Computed values

## gaseous CoCp(CO)(N2)
PBE0-D3(BJ) results
remark: a ground state's spin is unsure
ΔE_ST (E_T − E_S): 23.4 kJ/mol

## gaseous Ni(OH)(acac), name: (acetylacetonato)(hydroxo)nickel
B2GP-PLYP-D3(BJ)//ωB97X-D3(BJ) results
remark: not checked against measurements; a ground state's spin is unsure
adiabatic ionization potential: 8.59 eV